Formula & Space group & Case & Method & Result \\
\hline
Ti$_4$Fe & I4/m, tetragonal & +1.6% (001) biaxial strain, out-of-plane dimension fixed & BEEF-vdW & D(E) averaged from about 0.2 eV below to about 0.2 eV above E$_F$ 1.376 states/eV per atom; energy difference ΔE with respect to the unstrained lattice 5.792 meV atom⁻¹; direction-averaged in-plane stress σ$_{ip}$ (positive for tension) 4.449 GPa \\
TaVPd$_2$ & P4mm, tetragonal & - & DFT (PBEsol) & D(E) averaged from about 0.2 eV below to about 0.2 eV above E$_F$ 0.865 states/eV per atom; average Fermi velocity 2.930 10⁵ m/s \\
TiCu$_2$Ga & P4/mmm, tetragonal & - & DFT (PBEsol) & D(E) averaged from about 0.2 eV below to about 0.2 eV above E$_F$ 0.978 states/eV per atom; average Fermi velocity 3.204 10⁵ m/s; Voigt–Reuss–Hill shear modulus 48.12 GPa; aggregate Young's modulus Y (VRH) 129.6 GPa; unscreened plasma energy averaged over polarisation directions 5.043 eV; free-carrier plasma energy in the ab plane 4.412 eV \\
SrAlSn & P$\bar{6}$m2, hexagonal & - & DFT (PBEsol) & D(E) averaged from about 0.2 eV below to about 0.2 eV above E$_F$ 0.385 states/eV per atom; average Fermi velocity 6.496 10⁵ m/s; Voigt–Reuss–Hill shear modulus 29.80 GPa; aggregate Young's modulus Y (VRH) 72.59 GPa; elastic tensor component C$_{11}$ 102.9 GPa; elastic tensor component C$_{12}$ 43.66 GPa \\
SrMg$_2$PtGa & I4mm, tetragonal & - & DFT-LDA & D(E) averaged from about 0.2 eV below to about 0.2 eV above E$_F$ 0.540 states/eV per atom \\
Rh$_3$Zn & P4/mmm, tetragonal & with the lattice vectors of Cu$_3$Zn & r2SCAN+SOC & D(E) averaged from about 0.2 eV below to about 0.2 eV above E$_F$ 0.945 states/eV per atom; average Fermi velocity 3.610 10⁵ m/s \\
Au$_2$AgGa$_2$ & P$\bar{3}$m1, trigonal & - & DFT (PBEsol) & D(E) averaged from about 0.2 eV below to about 0.2 eV above E$_F$ 0.281 states/eV per atom \\
TaPt$_2$Ag & I4/mmm, tetragonal & - & HSEsol & D(E) averaged from about 0.2 eV below to about 0.2 eV above E$_F$ 0.261 states/eV per atom; average Fermi velocity 2.866 10⁵ m/s \\